brookite TiO₂, ε_biax = -0.75% in the (001) plane by r²SCAN → largest Ti–ligand distance in the first coordination shell 2.053 Å, (001) out-of-plane strain 0.750 %